Calculated properties

With HSE06, we obtain for Ag2Al2Se3S (C2) (remark: doubtful: it includes the strain energy of another functional's geometry) a ΔH_mix relative to AgAlSe2 (I-42d) and AgAlS2 (I-42d) of 3.934 meV/atom. Calculations on ordered CsSr0.5Ca0.5Cl3 (No. 225) with PBEsol yield a wavenumber of the lowest-lying optical phonon at the Brillouin zone centre (negative if imaginary) of -44.42 1/cm, a relative permittivity εr (electronic contribution, averaged over directions) of 2.741, a polarization-averaged long-wavelength refractive index of 1.656 and a birefringence n∥ − n⊥ relative to the optic axis of 0.000.